DFT results

OH-terminated α-cristobalite SiO₂(101) with 4.9 single Si-OH groups per nm², band of the Si-O stretch of OH bonded to Si (one mode per cell) at the reacting site after the step O-SiMe3* + InMe3 → O-InMe2* + SiMe4 (earlier: SiMe3(NMe2) binds at O-H and loses NMe2 as HNMe2), simulation cell of 1.6 nm²; r2SCAN+rVV10 (remark: such values missed their lab check in r2SCAN+rVV10; the product may have lower forms); ν̃_harm: 929 cm-1; harmonic wavenumber ν̃ of the deuterated analogue (D instead of H): 929 cm-1